Calculated properties

Pr₂ZnMnO₆ (No. 12) by r²SCAN+U → net moment of the non-4f electrons 0.00 μB per formula unit
SmMn₆Ge₆ (No. 191) by DFT (r2SCAN) → net moment of the non-4f electrons 0.00 μB per formula unit
PrCo₂B₂C (No. 139) by DFT (r2SCAN) → net moment of the non-4f electrons 0.00 μB per formula unit
Nd₃Ir (No. 62) by DFT (r2SCAN) → net moment of the non-4f electrons 0.36 μB per formula unit, magnetic polarization J with 4f moments omitted 0.035 T, Fermi-level spin polarization in percent (4f moments excluded) 7
Tl₂Ho₂USe₆ (No. 12) by r²SCAN+rVV10 → net moment of the non-4f electrons 0.00 μB per formula unit
Nd₃Ni₁₃B₂ (No. 191) by DFT (r2SCAN) → net moment of the non-4f electrons 0.00 μB per formula unit
Er2Cr2C3 (C2/m) by DFT (r2SCAN) → net moment of the non-4f electrons 0.00 μB per formula unit
Pm₆BiO₁₂ (No. 148) by DFT (r2SCAN) (remark: 4f levels left out) → net moment of the non-4f electrons 1 μB per formula unit, magnetic polarization J with 4f moments omitted 0.040 T, Fermi-level spin polarization in percent (4f moments excluded) -100
Sm₂Ru₃Sn₅ (No. 217) by DFT (r2SCAN) → net moment of the non-4f electrons 0.38 μB per formula unit, magnetic polarization J with 4f moments omitted 0.021 T, Fermi-level spin polarization in percent (4f moments excluded) -4
ErFe₆Sn₆ (No. 63) by DFT (r2SCAN) → net moment of the non-4f electrons 0.00 μB per formula unit
Ba₃DyPu₂O₉ (No. 164) by DFT (r2SCAN) → net moment of the non-4f electrons 0.00 μB per formula unit
Dy₃NiAlS₇ (No. 173) by DFT (r2SCAN) → net moment of the non-4f electrons 0.00 μB per formula unit
NdScNpO₆ (No. 163) by DFT (r2SCAN) → net moment of the non-4f electrons 1 μB per formula unit, magnetic polarization J with 4f moments omitted 0.089 T
Cs₂Dy₂NpS₆ (No. 12) by r²SCAN+rVV10 → net moment of the non-4f electrons 0.00 μB per formula unit
ErCoC (No. 131) by DFT (r2SCAN) → net moment of the non-4f electrons 0.00 μB per formula unit
orthorhombic TbCoO₃ by r²SCAN+U → net moment of the non-4f electrons 0.00 μB per formula unit